When an In atom (neighbours O at 2.01, 2.07, 2.09 and 2.17 Å; nearest metal Ga at 3.34 Å; 3.97 Å from the defect) at interstitial H (charge 0; as H on metal; nearest metals Zn at 1.8 Å, Zn at 2.7 Å, Ga at 3.0 Å, Ga at 3.3 Å and Ga at 3.3 Å) in amorphous InGaZnO4 is calculated with r2SCAN meta-GGA (remark: a learned potential made the glass; this form is never the stable one in HSE06), the net s spin on the atom (in its PAW sphere) is 0.000 electrons, the net p spin on the atom (in its PAW sphere) is 0.000 electrons and the net d spin on the atom (in its PAW sphere) is 0.000 electrons.